{"compound": "amorphous InGaZnO4 (cooled at 3 K/ps)", "system": "O atom (bonded to 1 In and 2 Ga; 3.86 Å from the defect) at interstitial H (charge -1; as a hydroxyl; nearest metals In at 2.5 Å, Zn at 2.6 Å, In at 2.6 Å, Ga at 2.8 Å and Zn at 2.8 Å)", "method": "r2SCAN", "remark": "such values missed their lab check; a learned potential made the glass; it may ionize in a larger cell; metals trap two of the electrons, and in HSE06 such forms are almost never as stable as charge +1", "¹⁷O NMR quadrupolar coupling parameter C_Q [MHz]": 3.92, "asymmetry parameter of the nuclear quadrupole interaction": 0.31}